DFT results

- monoclinic GeSi2O6 (C2, monoclinic), -0.5% (001) biaxial strain: CHGNet 0.3.0+D3(BJ) (machine-learned potential) volume 13.0 Å³ per atom
- Ta (Im-3m): PBE density of states within about 0.2 eV of the Fermi level 1.303 states/eV per atom, mean Fermi velocity 6.119 10⁵ m/s
- orthorhombic Pb4SSe3 (Pmmm, orthorhombic): SCAN (remark: doubtful) hole mass (harmonic mean over directions) 0.119 m_e
- 1T-SnSe2 (P-3m1), -3% biaxial strain in the (0001) plane: PBE+D3(BJ) strain normal to the (0001) plane 2.967 %